At the DFT-LDA level, BaSrZr₂O₆ (P4/mmm, no. 123) (-1.5% (001) biaxial strain) (remark: doubtful) shows a hole mass (harmonic mean over directions) of 1.176 m_e.
According to r2SCAN meta-GGA, GaInO3 (R32) (+0.75% uniaxial strain along [0001]) (remark: doubtful) has a hole mass (harmonic mean over directions) of 2.496 m_e.
According to GFN1-xTB (tight binding), B2NP (Amm2) (at 1 GPa) (remark: doubtful) has a hole mass (harmonic mean over directions) of 0.549 m_e.
According to revPBE, YCoO₃ (R3c, no. 161) (remark: doubtful: the gap is so narrow that the bands may be inverted) has a hole mass (harmonic mean over directions) of 2.888 m_e.
According to DFT (PBE), Zr₃GeO₈ (Pmmm, no. 47) (+1% [010] uniaxial strain) has a hole mass (harmonic mean over directions) of 2.178 m_e, an energy relative to the unstrained cell of 1.089 meV/atom and a uniaxial stress, positive in tension of 3.131 GPa.
According to MS2, c-BN (under 3 GPa) has a hole mass (harmonic mean over directions) of 0.522 m_e.
According to DFT (PBE), 4H-SiC (P6₃mc, no. 186) has a hole mass (harmonic mean over directions) of 0.622 m_e. When it is measured, the hole mass is 1 m_e (4H, density-of-states).
According to DFT (PBE), α-quartz SiO₂ (under 3 GPa) (remark: doubtful) has a hole mass (harmonic mean over directions) of 3.308 m_e.
At the DFT (PBE) level, InNbO4 (P-4m2) (at 2 GPa) shows a hole mass (harmonic mean over directions) of 1.550 m_e.
According to SCAN, rhombohedral KNbO₃ (R3m, no. 160) (-1% (0001) biaxial strain) (remark: doubtful: the result may have an error that comes from the set-up or the analysis) has a hole mass (harmonic mean over directions) of 1.487 m_e.
At the rev-vdW-DF2 level, GeF2 (P212121) (+1.5% uniaxial strain along [001]) shows a hole mass (harmonic mean over directions) of 2.401 m_e, an energy relative to the unstrained cell of 0.050 meV/atom and a uniaxial stress, positive in tension of 0.423 GPa.
According to DFT-LDA, CoSbS (P2₁3, no. 198) (-1.5% [001] uniaxial strain) (remark: doubtful) has a hole mass (harmonic mean over directions) of 0.529 m_e.
At the DFT (PBEsol) level, a sheet of CoCrCl6 (on the lattice of TiCrCl6) shows a hole mass (harmonic mean over directions) of 2.438 m_e and a largest spin moment on one atom of 2.797 μB.
At the DFT (PBE) level, Rb2S3 (Cmc21) (+0.5% biaxial strain in the (100) plane) shows a hole mass (harmonic mean over directions) of 3.405 m_e, an energy relative to the unstrained cell of 0.098 meV/atom and a mean in-plane stress, positive in tension of 0.103 GPa.
According to DFT-LDA, ordered Ga₀.₆₂₅Al₀.₃₇₅Te (P3m1, no. 156) (remark: doubtful: the gap is so narrow that the bands may be inverted) has a hole mass (harmonic mean over directions) of 0.198 m_e.
At the DFT (PBE) level, Li₈PbO₆ (R3̄, no. 148) (remark: doubtful) shows a hole mass (harmonic mean over directions) of 1.598 m_e.
At the GFN1-xTB (tight binding) level, TiO₂ (P3₂21, no. 154) shows a hole mass (harmonic mean over directions) of 2.647 m_e. In experiments on TiO2 (anatase, I41/amd), the hole mass is 0.8 m_e (298 K).
According to r2SCAN meta-GGA, NaLaHf₂O₆ (P4/mmm, no. 123) (remark: doubtful) has a hole mass (harmonic mean over directions) of 1.385 m_e.
According to DFT (PBE), PbZrO₃ (Amm2, no. 38) (-1.6% [100] uniaxial strain) has a hole mass (harmonic mean over directions) of 0.589 m_e, an energy relative to the unstrained cell of 2.224 meV/atom and a uniaxial stress, positive in tension of -2.904 GPa.
According to DFT (PBEsol), Sc₂InAl₂N₅ (R3̄m, no. 166) has a hole mass (harmonic mean over directions) of 0.616 m_e.
According to GLLB-SC, Sn₃S₅Se (P3m1, no. 156) has a hole mass (harmonic mean over directions) of 0.599 m_e.
At the r2SCAN meta-GGA level, ilmenite-type MgGeO3 (R-3) shows a hole mass (harmonic mean over directions) of 1.991 m_e.
At the AM05 level, Ba₂LaNbO₆ (C2/m, no. 12) (-0.75% (010) biaxial strain) (remark: doubtful) shows a hole mass (harmonic mean over directions) of 1.599 m_e.
At the DFT-LDA level, LiInS2 (P3m1) shows a hole mass (harmonic mean over directions) of 0.739 m_e, a shear modulus (Hill average) of 15.57 GPa, a Young's modulus (Hill average) of 41.54 GPa, an elastic constant C11 of 74.19 GPa and an elastic constant C12 of 38.86 GPa.